Calculated properties

Zn2In3 (100) (P4/mbm, no. 127), 10.8-Å-thick slab by HISS → work function 4.22 eV
TiVGe (001) (P4/nmm, no. 129), 21.0-Å-thick slab by PBEsol → work function 3.38 eV
CoAgAl2 (I-4m2), (100) surface, 11.0 Å film by PBEsol → work function 4.17 eV
BaIr8P4 (110) (I4/m, no. 87), 22.0-Å-thick slab by LDA → work function 5.32 eV
Pt2Au, (0001)-oriented film, ≈14-Å-thick layer, film plane {111} in the underlying cubic frame, outermost Pt exchanged for Ir by HSE06 → work function 6.21 eV
TaRhP (001) (Pnma, no. 62), 14.3-Å-thick slab by vdW-DF2 → work function 4.69 eV
Sc3TeSe (010) (P21/m, no. 11), 7.8-Å-thick slab by rev-vdW-DF2 → work function 3.63 eV
SrPdSb (100) (I41md, no. 109), 11.2-Å-thick slab by LDA → work function 3.71 eV
TiAgIn (100) (C2/m, no. 12), 14.3-Å-thick slab by PBEsol → work function 4.16 eV
Ta2WMo8 (001) (C2/m, no. 12), 6.8-Å-thick slab by HSE06 → work function 3.62 eV
TaNi2Al (110) (Fm-3m, no. 225), 8.4-Å-thick slab by r²SCAN+rVV10 → work function 4.58 eV
GeBiSbTe4 (Pm, no. 6), freestanding sheet, 2-layer stack by LDA (remark: doubtful) → work function 5.36 eV
Ir2In5, (001)-oriented film, thickness ~11 Å, La replacing the outermost In atoms by PBEsol → work function 4.11 eV
TaNi4Ga (010) (C2/m, no. 12), 11.7-Å-thick slab by r²SCAN+rVV10 → work function 4.74 eV
ZrTiSn, (001) film, about 8 Å thick (on the ordered crystal's own axes), with Ga for the outermost Sn by LDA (remark: doubtful) → work function 3.81 eV
Y5Ru4Ga (110) (P4/mmm, no. 123), 9.6-Å-thick slab by r2SCAN → work function 3.57 eV
Mg2Ir3Zn6 (100) (C2/m, no. 12), 8.6-Å-thick slab by PBEsol → work function 4.04 eV
Sc5RuAl4 (110) (P4/mmm, no. 123), 4.7-Å-thick slab by LDA → work function 3.14 eV
HfTiN (C2/m), (001) surface, 4.8 Å film by HSE06 → work function 3.89 eV
YScPd2, (110)-oriented film, thickness ~7 Å, Ni replacing the outermost Pd atoms by MS-B86bl → work function 3.16 eV
Sc3Zr2N4 (10-11) (R-3m, no. 166), 11.0-Å-thick slab by HSE06 → work function 3.68 eV
Ca2Cu2Ga (C2/c), (010) surface, 11.1 Å film by PBEsol → work function 3.15 eV
CrRh2Co (I4/mmm), (100) surface, 3.7 Å film by HSE06 → work function 4.39 eV
Y2Pt4InAl, (10-10)-oriented film, thickness ~8 Å, Co replacing the outermost Pt atoms by HSE06 (remark: doubtful) → work function 3.42 eV
Sc5SiSe4, (100) film, about 9 Å thick ({310} on the underlying cubic axes), with Te for the outermost Se by r2SCAN → work function 3.40 eV
Rh5Ni4 (I4/mmm), (101) surface, 13.2 Å film by HISS → work function 4.48 eV
MgSc2Ir, (110)-oriented film, ~9 Å thick, indexed on the ordered crystal's axes, outermost Ir replaced by Co by mBEEF → work function 3.59 eV
NiCu4, (110)-oriented film, ≈8-Å-thick layer, film plane {210} in the underlying cubic frame, outermost Cu exchanged for Ir by HSE06 (remark: doubtful) → work function 4.71 eV
Mg3Zn2In (P4/mmm), (110) surface, 9.2 Å film by MS-B86bl → work function 3.69 eV
AuSn2Sb (11-20) (R3m, no. 160), 4.1-Å-thick slab by HSEsol → work function 4.83 eV
Y3NbRu4 (110) (P4/mmm, no. 123), 6.9-Å-thick slab by HISS → work function 3.91 eV
CaPtAs (11-20) (P-6m2, no. 187), 4.2-Å-thick slab by r2SCAN → work function 3.72 eV